{"compound": "Ag2SiS3", "space_group": "Cmc2_1", "system": "(100) facet, 11.4 Å film", "method": "HSE12s", "remark": "doubtful: it includes the strain energy of another functional's geometry", "surface formation energy [J m-2]": 0.13}
{"compound": "Mo3Cr", "space_group": "P4/mmm", "system": "(110) facet, 8.7 Å film", "method": "PET-OMat-S (machine-learned potential)", "surface formation energy [J m-2]": 2.74}
{"compound": "Sc3PtGa5", "space_group": "P-62m", "system": "(10-10) facet, 5.7 Å film", "method": "HSE06 hybrid DFT", "remark": "doubtful: it includes the strain energy of another functional's geometry", "surface formation energy [J m-2]": 1.68}
{"compound": "ScTaRuFe", "space_group": "F-43m", "system": "(110) facet, 6.6 Å film", "method": "r2SCAN meta-GGA", "remark": "doubtful", "surface formation energy [J m-2]": 2.26}
{"compound": "MoNiCu2", "space_group": "P4mm", "system": "(110) facet, 7.3 Å film", "method": "r²SCAN+rVV10", "surface formation energy [J m-2]": 2.59}
{"compound": "La2PdAl6", "space_group": "P-3m1", "system": "(10-10) facet, 5.2 Å film", "method": "HSE06 hybrid DFT", "remark": "doubtful: it includes the strain energy of another functional's geometry", "surface formation energy [J m-2]": 0.98}
{"compound": "Hf5Co4Pd", "space_group": "P4/mmm", "system": "(101) facet, 9.2 Å film", "method": "DFT-LDA", "remark": "doubtful: it includes the strain energy of another functional's geometry", "surface formation energy [J m-2]": 2.54}
{"compound": "hcp Ru", "system": "(10-11) facet, 10.2 Å film", "method": "HSEsol", "remark": "doubtful: it includes the strain energy of another functional's geometry", "surface formation energy [J m-2]": 3.62}
{"compound": "LaInOSe2", "space_group": "Aem2", "system": "(110) surface, 5.3 Å film", "method": "PET-OMAD-S+D3(BJ) (machine-learned potential)", "surface formation energy [J m-2]": 0.76}
{"compound": "Mg3RhCu2", "space_group": "P-3m1", "system": "(10-10) facet, 7.6 Å film", "method": "BEEF-vdW", "remark": "doubtful: it includes the strain energy of another functional's geometry", "surface formation energy [J m-2]": 1.24}
{"compound": "NaCl-type CeO", "system": "(001) facet, 14.8 Å film", "method": "DFT-LDA", "remark": "doubtful: it includes the strain energy of another functional's geometry", "surface formation energy [J m-2]": 1.44}
{"compound": "CrNi4", "space_group": "I4/m", "system": "(001) facet, 5.2 Å film", "method": "r2SCAN meta-GGA", "surface formation energy [J m-2]": 2.29}